formula	space group	system	theory	remark	result
monoclinic Cd3MgTi8	No. 12	-	HSE06 hybrid DFT	-	highest zone-center phonon frequency of the computed cell 324.0 1/cm; enthalpy of mixing ΔH_mix from the I4/mmm end members Ti2Mg and Ti2Cd -11.02 meV/atom
Cu2ZnGeSe4	I-4	-	DFT (PBEsol)	-	bulk modulus B 70 GPa
tetragonal NiAlP	No. 129	-	r2SCAN meta-GGA	-	ρ 4.945 g/cm^3; mean nearest-neighbor separation 2.353 angstrom; lattice parameter a 3.851 angstrom; c 5.282 angstrom; average nearest-neighbor distance at the 9-coordinate Al site 2.576 angstrom
triclinic Pt2Te2ClF3	No. 1	-	HSE06 hybrid DFT	-	calculated minimum direct band gap 2.178 eV
hexagonal PtRhHf	No. 194	-	HSE12s	-	mean atomic volume 16.2 A^3/atom
trigonal TiBaP2S8	No. 147	+4.5% biaxial strain in the (0001) plane, other dimensions held	vdW-DF-C09	-	calculated minimum direct band gap 0.903 eV
CdHg2In3Sb3Te3	Cm	-	MACE-MPA-0 (machine-learned potential)	-	E_form -0.20 eV/atom
rhombohedral AlTiBiLaO6	No. 146	-	DFT (PBEsol)	without LO-TO splitting	top zone-centre optical mode 699 1/cm
hexagonal AlHg2	No. 186	-	r2SCAN meta-GGA	without LO-TO splitting	top zone-centre optical mode 182 1/cm
hexagonal Ag3Mg	No. 194	-	DFT (PBEsol)	-	ρ(300 K) 3.2 micro-ohm cm
monoclinic Sc4CSeS2	No. 10	-	HSE06 hybrid DFT	doubtful: it includes the strain energy of another functional's geometry	E_form -1.71 eV/atom
hexagonal Cu3Ta4	No. 191	-	r2SCAN meta-GGA	-	mean atomic volume 15.1 A^3/atom
monoclinic Sn3CdZnO8	No. 8	+1.5% uniaxial strain along [010], other dimensions held	HSE06 hybrid DFT	-	calculated minimum direct band gap 2.917 eV
BiSbGeO5	Cm	+1.6% uniaxial strain along [001]	r2SCAN meta-GGA	-	E_strain 1.371 meV/atom; applied uniaxial stress (σ > 0 for tension) 1.809 GPa
orthorhombic W4TaAl	No. 65	-	HSE06 hybrid DFT	-	E_form 0.01 eV/atom
monoclinic Nb3Ta3Li2O16	No. 5	-	r2SCAN meta-GGA	-	mean electronic dielectric constant ε_∞ 4.967; polarization-averaged long-wavelength refractive index 2.229